Computed values

V_O defect in the interface region of a-SiO2 on a-InGaZnO4, interface model 2, distance from interface 1 into the amorphous InGaZnO4: 1.2 Å | HSE06 hybrid DFT (remark: one site in one model; a metastable level; the glass itself may hold the carrier; this method missed its lab check) | ε(+1/0) − E_VBM, a-InGaZnO4 2.13 eV
near-interfacial V_O defect containing 2 added H atoms, a-Al2O3 on a-InGaZnO4, distance from interface 1 into the amorphous Al2O3: 1.2 Å | r2SCAN meta-GGA (remark: one site in one model; one charge is only metastable; the passivant doesn't stay bonded at the defect; includes a wider rearrangement of the stack; its depth differs with its charge; the same calculation in HSE06 missed its lab check) | ε(+2/0) − E_VBM, a-InGaZnO4 2.99 eV